DFT results

Formula  Symmetry  System  Method  Remark  Result
MgZnS2  Cm  -  PBEsol  -  hole mass (harmonic mean over directions) 0.522 m_e
CsRbBi2S4  C2  -  mBEEF  doubtful  hole mass (harmonic mean over directions) 4.764 m_e
BaCaWO3F4  Cc  -  PBEsol  doubtful  hole mass (harmonic mean over directions) 5.636 m_e
SrO4Cl2  Ccce  2D sheet, 2 layers  rev-vdW-DF2  doubtful  hole mass (harmonic mean over directions) 3.036 m_e
Mg2Zn3S2Te3  R3m  -  r²SCAN  -  hole mass (harmonic mean over directions) 0.330 m_e
NaAgZnSnS4  I-4  -  LDA  doubtful  hole mass (harmonic mean over directions) 0.430 m_e
RbScTe2  R-3m  -  r²SCAN  -  hole mass (harmonic mean over directions) 0.321 m_e
K2HSBr  P21/m  -  r²SCAN  doubtful  hole mass (harmonic mean over directions) 1.985 m_e
silver zinc phosphate (AgZnPO4)  I-4  -  HSE06  doubtful  hole mass (harmonic mean over directions) 3.877 m_e
In2MnZr2S6  C2/m  -  HISS  not the ground state  hole mass (harmonic mean over directions) 0.376 m_e; largest spin moment on one atom 4.598 μB
Ga2S5  C2/m  -  r²SCAN+D3(BJ)  doubtful  hole mass (harmonic mean over directions) 0.905 m_e; Poisson's ratio (Hill average) 0.210
Al2SnTe  I-42d  -  r²SCAN  doubtful  hole mass (harmonic mean over directions) 0.216 m_e
Mg5STe4  Imm2  -  TASK  -  hole mass (harmonic mean over directions) 0.652 m_e
Cd2Zn8Se3S5Te2  C2  -  LDA  -  hole mass (harmonic mean over directions) 0.500 m_e
ScBi2S4Cl  C2/m  -  PBEsol  -  hole mass (harmonic mean over directions) 0.626 m_e
GeBi2S4  R-3m  2D sheet, 2 layers  HLE17  doubtful  hole mass (harmonic mean over directions) 0.903 m_e
K2PbMoWO8  R3m  -  r²SCAN+rVV10  -  hole mass (harmonic mean over directions) 1.127 m_e
GaAlSb2  Pca21  -  MVS  -  hole mass (harmonic mean over directions) 0.156 m_e
germanium diiodide (GeI2)  R-3m  2D sheet, 1 layer  r²SCAN+rVV10  -  hole mass (harmonic mean over directions) 0.787 m_e
SnPt2Se6  P-31m  2D sheet, 2 layers  mBEEF  -  hole mass (harmonic mean over directions) 1.060 m_e
Cs4KNaAs2  P-6m2  -  r²SCAN  doubtful  hole mass (harmonic mean over directions) 2.406 m_e
FrKI2  R-3m  -  r²SCAN  -  hole mass (harmonic mean over directions) 1.238 m_e
CuNiV2O7  Cc  -  HSEsol  -  hole mass (harmonic mean over directions) 1.879 m_e; largest spin moment on one atom 1.713 μB; energy of mixing from Cu2V2O7 and Ni2V2O7 in the C2/c structure 1.147 meV/atom
MgCN2  R-3m  -  LDA  -  hole mass (harmonic mean over directions) 1.142 m_e